First-principles data

At the r²SCAN level, Ru4Al3Ge3 (Cmmm) shows a mean nearest-neighbour (NN) distance of germanium for a coordination number of 14 of 2.798 Å.